| formula | space group | theory | result |
|---|---|---|---|
| CuGeTeO6 | C2/c | r2SCAN+U | magnetization M 0.00 μB/atom |
| orthorhombic ScTi5In2 | #38 | r²SCAN | avg. spin mag. moment per Sc (own + induced) 0.49 Bohr magnetons |
| monoclinic C13H14CdCl2N2 | #13 | r2SCAN+rVV10 | nitrogen electric field gradient (Vzz) -6.02 ×10²¹ V/m²; N quadrupolar asymmetry parameter ηQ 0.40; magnitude of CQ(N) 2.98 MHz; highest NQR transition frequency for N 2.53 MHz; cadmium electric field gradient (Vzz) -9.68 ×10²¹ V/m²; Cd quadrupolar asymmetry parameter ηQ 0.58 |
| cubic CuAmF6 | #225 | r²SCAN | magnitude of the spin contribution to the copper magnetic moment in the presence of SOC 0.87 Bohr magnetons; magnitude of the spin contribution to the americium magnetic moment in the presence of SOC 4.41 Bohr magnetons; total spin mag. moment incl. SO coupling 3.84 μB per formula unit |
| hexagonal SrRh6SbAs3 | #187 | r²SCAN | intensity reflection coefficient at 450 nm 50 %; intensity reflection coefficient at 550 nm 55 %; intensity reflection coefficient at 633 nm 51 %; intensity reflection coefficient at 650 nm 51 % |
| trigonal BaSrZn2O2Se2 | #156 | r²SCAN | average Bader volume per Ba atom 26.0 Å³; average Bader volume per Sr atom 18.6 Å³; average Bader volume per Zn atom 14.1 Å³; average Bader volume per O atom 17.7 Å³; average Bader volume per Se atom 33.2 Å³ |
| hexagonal Sc2Cu3Si | #194 | r²SCAN | interband part of Im ε(ω) at a photon energy of 0.5 eV 61; interband part of Im ε(ω) at a photon energy of 0.75 eV 68; interband part of Im ε(ω) at a photon energy of 1 eV 36; interband part of Im ε(ω) at a photon energy of 1.25 eV 25; interband part of Im ε(ω) at a photon energy of 1.5 eV 20; interband part of Im ε(ω) at a photon energy of 2 eV 21 |
| monoclinic Cs3AlP2 | #14 | r2SCAN+rVV10 | energy above the convex hull 1 meV/atom; energy of cohesion 2.84 eV per atom; calculated density 3.62 g/cm³ |
| hexagonal Hf6Sn2Si | #189 | r²SCAN | electron occupation of the 3p subshell per silicon atom 3.0; occupied Si 3p band center relative to the Fermi level -3.30 eV |
| monoclinic C12H16Cl4CuN2 | #15 | r2SCAN+rVV10 | average Bader volume per N atom 13.1 Å³; average Bader volume per H atom 5.7 Å³; average Bader volume per Cu atom 12.8 Å³; average Bader volume per C atom 10.3 Å³; average Bader volume per Cl atom 32.5 Å³ |
| Sr2SnO4 | P42/ncm | r²SCAN | E(VB) − E(VB−1) 0.00 eV |
| orthorhombic Ba3Sr3AuZn2 | #44 | r²SCAN | V/N 39.6 Å³/atom |